Computed values

- Pt5In2S6 in P21/c: DFT-r2SCAN Bader partial charge averaged over Pt sites 0.17 e, Bader partial charge averaged over In sites 0.72 e, Bader partial charge averaged over S sites -0.38 e
- CsYTiS4 in P21/m: r2SCAN+rVV10 Bader partial charge averaged over Cs sites 0.84 e, Bader partial charge averaged over Y sites 2.04 e, Bader partial charge averaged over Ti sites 1.77 e, Bader partial charge averaged over S sites -1.16 e
- LaAu2Sn2 in I4/mmm: DFT-r2SCAN Bader partial charge averaged over La sites 1.70 e, Bader partial charge averaged over Au sites -1.07 e, Bader partial charge averaged over Sn sites 0.22 e
- Cs2Rb3InCl6 in C2/m: r2SCAN+rVV10 Bader partial charge averaged over Cs sites 0.85 e, Bader partial charge averaged over Rb sites 0.85 e, Bader partial charge averaged over In sites 0.78 e, Bader partial charge averaged over Cl sites -0.84 e
- C10H16ClCuN4S2 in C2/c: r2SCAN+rVV10 Bader partial charge averaged over N sites -1.32 e, Bader partial charge averaged over H sites 0.09 e, Bader partial charge averaged over Cu sites 0.51 e, Bader partial charge averaged over C sites 0.43 e, Bader partial charge averaged over S sites -0.13 e, Bader partial charge averaged over Cl sites -0.72 e
- Cs2NaTlI4 in P2/m: r2SCAN+rVV10 Bader partial charge averaged over Cs sites 0.80 e, Bader partial charge averaged over Na sites 0.88 e, Bader partial charge averaged over Tl sites 0.59 e, Bader partial charge averaged over I sites -0.77 e
- MgZr2Rh2 in Immm: DFT-r2SCAN Bader partial charge averaged over Mg sites 1.50 e, Bader partial charge averaged over Zr sites 1.41 e, Bader partial charge averaged over Rh sites -2.16 e
- La3CoBi in I4/mcm: r2SCAN+rVV10 Bader partial charge averaged over La sites 1.04 e, Bader partial charge averaged over Co sites -1.37 e, Bader partial charge averaged over Bi sites -1.76 e
- SrCuPu2N4 in Cmcm: DFT-r2SCAN Bader partial charge averaged over Sr sites 1.49 e, Bader partial charge averaged over Cu sites 0.56 e, Bader partial charge averaged over Pu sites 2.01 e, Bader partial charge averaged over N sites -1.52 e
- Ca5Au6Ga4 in Cm: DFT-r2SCAN Bader partial charge averaged over Ca sites 1.43 e, Bader partial charge averaged over Au sites -1.13 e, Bader partial charge averaged over Ga sites -0.09 e
- β-MoSi2 in P6222: DFT-r2SCAN Bader partial charge averaged over Mo sites 0.19 e, Bader partial charge averaged over Si sites -0.09 e
- C3H6BiN9O in P21/c: r2SCAN+rVV10 Bader partial charge averaged over Bi sites 1.98 e, Bader partial charge averaged over C sites 0.29 e, Bader partial charge averaged over O sites -1.24 e, Bader partial charge averaged over N sites -0.23 e, Bader partial charge averaged over H sites 0.07 e
- TiW5 in Cmmm: DFT-r2SCAN Bader partial charge averaged over Ti sites 1.24 e, Bader partial charge averaged over W sites -0.25 e
- Gd5Fe2B6 in R-3m: DFT-r2SCAN Bader partial charge averaged over Gd sites 0.86 e, Bader partial charge averaged over Fe sites -0.39 e, Bader partial charge averaged over B sites -0.59 e
- HfFe2P2 in I4/mmm: DFT-r2SCAN Bader partial charge averaged over Hf sites 1.81 e, Bader partial charge averaged over Fe sites -0.02 e, Bader partial charge averaged over P sites -0.88 e
- Y2Au3Ga5 in Cmc21: DFT-r2SCAN Bader partial charge averaged over Y sites 1.72 e, Bader partial charge averaged over Au sites -1.41 e, Bader partial charge averaged over Ga sites 0.16 e